We ran HISS on the (110) surface of La8AgCu2 [C2/m] (14.8 Å film) and found that its E_vac − EF is 2.69 eV.
We ran HLE17 on a tetragonal ZrTaIr2(110) slab [P4/mmm] (6.3 Å thick film) and found that its E_vac − EF is 4.45 eV.
When an orthorhombic MgV5Ru6(001) slab [Immm] (18.9 Å thick film) is calculated with DFT-r2SCAN, the E_vac − EF is 4.85 eV.
When a tetragonal TaNbMoMn(110) slab [P4mm] (6.6 Å thick film) is calculated with MS0 (remark: doubtful: the cells may be in different spin or electronic states, so their differences needn't come from the stated change), the E_vac − EF is 4.61 eV.
When the (10-10) surface of Au5CuSn6 [P-31m] (19.3 Å film) is calculated with DFT-r2SCAN, the E_vac − EF is 4.53 eV.
When the (101) surface of LaRu2P2 [I4/mmm] (3.8 Å film) is calculated with vdW-DF-cx, the E_vac − EF is 4.26 eV.
We ran DFT-HSE06 on a monoclinic La2Ni3Si2(001) slab [C2/m] (11.9 Å thick film) and found that its E_vac − EF is 3.61 eV.
We ran DFT (LDA) on a rhombohedral CaSbF6(10-10) slab [R-3] (8.7 Å thick film) and found that its E_vac − EF is 6.30 eV.
When a monoclinic Ni2AlP(010) slab [P2_1/c] (8.2 Å thick film) is calculated with DFT-r2SCAN, the E_vac − EF is 4.72 eV.
We ran r²SCAN+D4 on the (001) surface of AgInBi [Immm] (11.7 Å film) and found that its E_vac − EF is 4.29 eV.
We ran WC on a tetragonal YPtAg2(100) slab [I4/mmm] (8.0 Å thick film) and found that its E_vac − EF is 3.89 eV.
When a tetragonal LaAu2In2(100) slab [I4/mmm] (8.7 Å thick film) is calculated with vdW-DF2, the E_vac − EF is 3.87 eV.
We ran DFT-PBEsol on a tetragonal ZrCuGe(001) slab [P4/nmm] (6.7 Å thick film) and found that its E_vac − EF is 3.55 eV.
We ran DFT-HSE06 on a tetragonal Sr2CuO2ClI(100) slab [I4mm] (4.0 Å thick film) and found that its E_vac − EF is 5.33 eV.
We ran TM on a (001) film of Sc2ZrN3 (about 10 Å thick ({110} on the underlying cubic axes), with In for the outermost Sc) and found that its E_vac − EF is 4.48 eV.
We ran DFT-r2SCAN on a tetragonal HfTaAg(110) slab [P4/nmm] (14.4 Å thick film) and found that its E_vac − EF is 4.45 eV.